Computed values

A (110)-oriented surface of Cd1 Pd1 Sb1 (No. 216) was studied in DFT-r2SCAN, where its E_vac − EF equals 4.61 eV.

Within r2SCAN+rVV10, Cs2 Ni1 S2 Te1 (No. 11) is found to have a total magnetic moment per atom of 0.00 μB per atom.

B1 N1 Zr2 (No. 63) was studied in DFT-r2SCAN, where its modulus of rigidity (G) equals 130 GPa and its Young modulus equals 322 GPa.

HgCd3O4 (I-42m) was studied in DFT-r2SCAN, where its mass per unit volume equals 7.50 g/cm3, its decomposition energy ΔEd (compound minus competing phases) equals 125 meV atom⁻¹ and its crystal binding energy relative to isolated atoms equals 2.81 eV/atom.

Within DFT-r2SCAN, O17 V2 W4 (No. 12) is found to have a total magnetic moment per atom of 0.00 μB per atom.

MgCr2O7 (Pa-3) was studied in DFT-r2SCAN, where its modulus of rigidity (G) equals 23 GPa and its Young modulus equals 58 GPa.

A (103)-oriented surface of Hf1 Pt2 (No. 139) was studied in DFT-r2SCAN, where its E_vac − EF equals 4.39 eV.

Within DFT-HSE06, Be1 S2 Zn1 (No. 122) is found to have a calculated smallest valence-to-conduction band separation at the same k-point of 4.15 eV.

Within r2SCAN+U, Ba1 Cu3 Mn1 Ni3 O28 P8 (No. 3) is found to have an atomic volume of 11.2 Å³/atom.

Within DFT-r2SCAN, Cd14SnSe16 (Cm) is found to have a modulus of rigidity (G) of 14 GPa and a Young modulus of 39 GPa.

Within optB88-vdW, Hg2 Nb1 O6 V1 (No. 1) is found to have a mass per unit volume of 7.25 g/cm3 and a decomposition energy ΔEd (compound minus competing phases) of 40 meV atom⁻¹.

Within DFT-r2SCAN, Ir4 Sn1 Ta1 (No. 139) is found to have a mass per unit volume of 16.81 g/cm3, a crystal binding energy relative to isolated atoms of 7.02 eV/atom and a DOS at EF of 0.427 per eV per atom.

Within DFT-r2SCAN, Ag2 O7 Sb2 (No. 227) is found to have an atomic volume of 12.3 Å³/atom.

Within DFT-r2SCAN, Cs1 Pt5 Sn1 Te2 (No. 51) is found to have a total magnetic moment per atom of 0.00 μB per atom.

Within DFT-r2SCAN, C5 Cs9 Pd5 (No. 148) (remark: the magnetic order is undecided) is found to have a total magnetic moment per atom of 0.05 μB per atom.

Within DFT-r2SCAN, Ge1 K1 O5 Ta1 (No. 2) (element: O, face: (1 2 1)) is found to have a surface oxygen vacancy formation energy of 2.23 eV.

Within r2SCAN+rVV10, B2 Br24 Cl6 F8 Ga1 Rb31 (No. 35) is found to have an atomic volume of 34.9 Å³/atom.

A (001)-oriented surface of Ac5 Ru1 S4 (No. 87) was studied in DFT-r2SCAN, where its r2SCAN molecular adsorption energy of N₂ equals -1.53 eV.

Within DFT-HSE06, Ce2 Gd1 Rb8 S12 Ta1 (No. 5) is found to have a calculated smallest valence-to-conduction band separation at the same k-point of 2.06 eV.

As1 In4 P3 (No. 186) was studied in DFT-HSE06, where its calculated smallest valence-to-conduction band separation at the same k-point equals 1.21 eV and its calculated band gap in the presence of spin-orbit coupling equals 1.15 eV.

Co1 Ge1 (No. 189) was studied in DFT-r2SCAN, where its atomic volume equals 13.5 Å³/atom.

Within DFT-HSE06, Al7Sb2Te8 (P1) is found to have a calculated smallest valence-to-conduction band separation at the same k-point of 2.05 eV and a calculated band gap in the presence of spin-orbit coupling of 1.77 eV.

Within r2SCAN+U, a (112)-oriented surface of Bi2 Ni1 O4 (No. 130) (non-spin-polarized) is found to have a γ_surf of 0.66 J/m2.

Li2 Mn1 O4 Ti1 (No. 74) was studied in r2SCAN+U, where its ΔHf equals -2.58 eV/atom.

C2 Ta1 W1 (No. 194) was studied in DFT-r2SCAN, where its total magnetic moment per atom equals 0.00 μB per atom.

Within r2SCAN+rVV10, the (11-1) surface of Zn2SbN3 (Cc) (remark: may be polar) is found to have a γ_surf of 1.36 J/m2.

Within DFT-HSE06, Be2GaPN4 (I-42m) is found to have an n-type Fermi surface complexity factor Nv*K* from HSE06 of 1, a me* (HSE06, lightest direction) of 0.32 m0, a maximum eigenvalue of the electron effective mass tensor at the HSE06 level of 0.51 m0, a smallest HSE06 direct gap between the first and second conduction bands near the band edge of 1.67 eV, an assured Fermi surface complexity factor for electrons from HSE06 of 1 and an assured electron density-of-states effective mass (HSE06) of 0.37 m0.

The (11-20) surface of MnCr2N3 (P6322) was studied in DFT-r2SCAN, where its E_vac − EF equals 4.97 eV.

MgNb2O5 (Cmcm) was studied in DFT-r2SCAN, where its mass per unit volume equals 4.80 g/cm3, its decomposition energy ΔEd (compound minus competing phases) equals 140 meV atom⁻¹ and its crystal binding energy relative to isolated atoms equals 6.34 eV/atom.

Within DFT-PBEsol, a (110)-oriented surface of L21 Au₂CuAl is found to have an E_vac − EF of 4.98 eV.

Within DFT-r2SCAN, Mn7 Si12 (No. 98) (remark: the magnetic order is undecided) is found to have a largest local moment of 1.45 μ_B, a saturation magnetization of 0.00 T and an energy gain of the FM state over the most stable alternative spin configuration of -1 meV per magnetic atom.

In2 O32 Sn15 Sr15 (No. 38) was studied in HSE06+D3, where its atomic volume equals 19.6 Å³/atom.